Relaxed structures from a DFT study of Al on Sn's site next to Al on Sn's site in SnO2 (P42/mnm)

They can include metastable forms, forms that only their symmetry keeps from distorting, and reference structures, such as a clean host or a free molecule. Many lattices were held, and may come from another functional. Learned potentials proposed many of the starting structures, and made any amorphous part.

A supercell with the defect (2 Al, 80 O and 38 Sn atoms, net moment 2 μB), relaxed in HSE06:
120
Lattice="9.5191 -4.7596 -6.4013 -4.7596 -9.5191 6.4013 -9.5191 4.7596 -6.4013" pbc="T T T"
O 0.847 -0.862 -11.335
O -3.263 1.488 -9.733
O 1.427 -3.262 -9.616
O -1.482 -1.446 -9.631
Sn 0.023 -0.042 -9.637
O -3.864 -5.71 -7.986
O -0.932 -3.822 -8.007
O 3.848 -3.82 -8.002
Sn -2.401 -2.37 -7.986
Sn 2.379 -2.371 -8.004
O -3.832 -0.891 -8.01
O 0.912 -0.927 -8.007
O -5.677 0.96 -8.015
O -3.335 -8.084 -6.386
O -1.453 -6.227 -6.412
O 3.327 -6.201 -6.408
Sn -4.807 -4.802 -6.386
Sn -0.005 -4.755 -6.405
Sn 4.777 -4.701 -6.385
O -3.33 -3.31 -6.41
O 1.446 -3.289 -6.405
O -1.468 -1.458 -6.399
O -6.224 -1.428 -6.405
Sn -4.772 0.039 -6.405
Sn -0.014 0.004 -6.393
O -8.061 1.449 -6.402
O -3.286 1.46 -6.428
O 6.235 -3.266 -6.271
O -5.711 -8.53 -4.929
O -0.904 -8.599 -4.801
O 3.852 -8.601 -4.804
Sn -2.372 -7.15 -4.816
Sn 7.073 -7.19 -4.755
Sn 2.404 -7.116 -4.801
Al -7.26 -7.021 -4.808
O -3.817 -5.682 -4.807
O 0.925 -5.669 -4.803
O 5.696 -5.694 -4.817
O -5.673 -3.811 -4.801
O -0.94 -3.841 -4.804
O 3.798 -3.847 -4.795
Sn -7.131 -2.367 -4.8
Sn -2.413 -2.391 -4.817
Sn 2.362 -2.363 -4.797
O -8.609 -0.91 -4.793
O -3.844 -0.905 -4.806
O 0.898 -0.915 -4.778
O -5.684 0.961 -4.794
Sn -7.176 2.427 -4.819
O -6.252 -6.27 -3.327
O -1.49 -10.945 -3.211
Sn 4.734 -9.555 -3.188
Sn 0.023 -9.525 -3.193
O -3.325 -8.07 -3.228
O 1.474 -8.051 -3.206
O 6.197 -8.086 -3.167
O -1.461 -6.223 -3.2
O 3.331 -6.201 -3.2
Sn -9.499 -4.77 -3.214
Sn -4.815 -4.821 -3.224
Sn -0.007 -4.752 -3.206
Sn 4.792 -4.702 -3.211
O -8.052 -3.284 -3.199
O -3.343 -3.328 -3.227
O 1.428 -3.276 -3.191
O -1.481 -1.475 -3.198
O -10.994 -1.445 -3.197
O -6.204 -1.437 -3.195
Sn -9.53 0.01 -3.199
Sn -4.749 0.026 -3.203
O -3.269 1.444 -3.159
Sn -0.021 -0.007 -3.136
Sn -7.134 -7.16 -1.685
Sn -2.437 -2.424 -1.659
O 0.937 -10.463 -1.595
O -5.675 -8.622 -1.642
O -0.914 -8.606 -1.596
O 3.821 -8.615 -1.594
Sn -2.38 -7.156 -1.606
Sn 2.394 -7.128 -1.606
O -8.581 -5.682 -1.611
O -3.846 -5.695 -1.613
O 0.914 -5.674 -1.611
O -10.431 -3.84 -1.604
O -5.679 -3.85 -1.607
O -0.929 -3.807 -1.584
Sn -11.914 -2.401 -1.591
Sn -7.127 -2.366 -1.599
Sn 2.356 -2.345 -1.595
O -8.591 -0.902 -1.605
O -3.795 -0.895 -1.569
Sn 2.423 -11.945 -1.498
O 0.895 -0.897 -1.503
Al -14.102 -4.671 -0.078
O -1.465 -10.973 0.002
Sn 0.033 -9.541 0.01
O -3.31 -8.064 -0.003
O 1.46 -8.04 -0.002
O -10.965 -6.209 0
O -6.214 -6.249 -0.026
O -1.469 -6.212 -0.003
Sn -9.497 -4.759 -0.005
Sn -4.777 -4.788 -0.008
Sn 0.005 -4.772 -0.004
O -8.044 -3.29 0.003
O -3.283 -3.288 -0.01
O -1.386 -1.333 0.015
O 3.246 -10.991 0.128
O 0.941 -10.458 1.606
O -5.686 -8.609 1.625
O -0.912 -8.595 1.596
Sn -7.138 -7.155 1.606
Sn -2.378 -7.153 1.604
O -8.581 -5.686 1.604
O -3.832 -5.678 1.598
O -0.928 -3.798 1.576
O -1.477 -10.959 3.202
O -3.309 -8.07 3.207
O -6.212 -6.259 3.235
O -5.634 -8.646 4.929

A supercell with the defect (2 Al, 80 O and 38 Sn atoms), relaxed in HSE06:
120
Lattice="9.5191 -4.7596 -6.4013 -4.7596 -9.5191 6.4013 -9.5191 4.7596 -6.4013" pbc="T T T"
O 0.894 -0.89 -11.296
O -3.188 1.465 -9.695
O 1.432 -3.307 -9.615
O -1.462 -1.447 -9.603
O -3.833 -5.659 -8.018
O -0.947 -3.854 -8.009
O 3.824 -3.806 -7.985
Sn -2.388 -2.363 -8.004
Sn 2.328 -2.37 -8.019
O -3.838 -0.894 -7.995
O 0.893 -0.919 -8.03
O -5.675 0.969 -8.019
Al -4.758 -9.504 -6.375
O -3.372 -8.098 -6.389
O -1.481 -6.227 -6.396
O 3.272 -6.23 -6.409
Sn -4.759 -4.77 -6.387
Sn -0.031 -4.772 -6.4
Sn 4.657 -4.758 -6.376
O -3.314 -3.29 -6.404
O 1.429 -3.308 -6.41
O -1.466 -1.457 -6.393
O -6.23 -1.44 -6.404
Sn -4.774 0.045 -6.401
Sn -0.006 -0.005 -6.405
O -8.041 1.42 -6.398
O -3.289 1.477 -6.424
O -5.667 -8.614 -4.903
O -0.917 -8.611 -4.8
O 3.841 -8.59 -4.816
Sn -2.418 -7.181 -4.818
Sn 2.38 -7.131 -4.786
Sn 7.181 -7.08 -4.834
O 0.919 -5.675 -4.8
O -3.79 -5.642 -4.787
O 5.684 -5.625 -4.84
O -5.657 -3.802 -4.795
O -0.939 -3.836 -4.793
O 3.773 -3.84 -4.789
Sn -7.123 -2.375 -4.804
Sn -2.404 -2.376 -4.788
Sn 2.336 -2.371 -4.805
O -8.607 -0.957 -4.795
O -3.845 -0.891 -4.792
O 0.908 -0.916 -4.777
O -5.687 0.954 -4.782
Sn -7.188 2.423 -4.811
Al -6.813 -7.241 -4.736
Sn -4.775 -9.509 -3.285
O -6.22 -6.221 -3.314
O -1.472 -10.972 -3.203
Sn 0.008 -9.531 -3.221
Sn 4.788 -9.476 -3.218
O -3.302 -8.071 -3.198
O 1.465 -8.062 -3.2
O 6.223 -8.018 -3.229
O -1.453 -6.247 -3.209
O 3.333 -6.203 -3.203
Sn -4.753 -4.761 -3.204
Sn -0.018 -4.767 -3.196
Sn 4.817 -4.69 -3.204
O -8.061 -3.374 -3.224
O -3.318 -3.256 -3.157
O 1.43 -3.276 -3.188
O -10.953 -1.541 -3.194
O -6.22 -1.454 -3.181
O -1.467 -1.444 -3.194
Sn -9.538 -0.017 -3.202
Sn -4.744 0.046 -3.187
O -3.247 1.481 -3.155
Sn -9.63 -4.678 -3.066
Sn -0.011 -0.007 -3.118
O 0.986 -10.457 -1.668
Sn -7.116 -7.143 -1.671
Sn 2.532 -11.838 -1.578
O -5.65 -8.582 -1.62
O -0.904 -8.622 -1.615
O 3.837 -8.608 -1.599
Sn -2.371 -7.155 -1.608
Sn 2.399 -7.137 -1.606
O -8.6 -5.668 -1.625
O -3.828 -5.691 -1.598
O 0.917 -5.705 -1.598
O -5.694 -3.853 -1.607
O -0.931 -3.851 -1.589
Sn -11.977 -2.399 -1.556
Sn -7.153 -2.403 -1.605
Sn -2.342 -2.321 -1.563
Sn 2.331 -2.345 -1.583
O -8.613 -0.946 -1.603
O -10.475 -3.814 -1.506
O 0.9 -0.878 -1.501
O -3.804 -0.806 -1.536
Sn 0.031 -9.603 -0.09
O -1.5 -10.97 -0.022
O -3.258 -8.098 0.013
O 1.496 -8.147 0.016
O -1.424 -6.272 0.012
O -10.945 -6.237 0
O -6.212 -6.216 -0.031
Sn -9.5 -4.788 0.038
Sn -4.748 -4.755 -0.008
Sn 0.004 -4.767 0.002
O -8.062 -3.315 0.007
O -3.305 -3.268 -0.002
O -1.392 -1.404 0.004
O 3.388 -11.032 0.095
O 1.32 -12.47 0.21
O 1.019 -11.257 1.006
O -0.786 -8.747 1.583
O -5.656 -8.597 1.623
Sn -7.108 -7.155 1.591
Sn -2.377 -7.152 1.601
O -8.564 -5.696 1.609
O -3.811 -5.677 1.591
O -0.936 -3.862 1.598
O -1.437 -10.968 3.192
O -3.262 -8.107 3.195
O -6.148 -6.21 3.179
O -5.676 -8.624 4.921
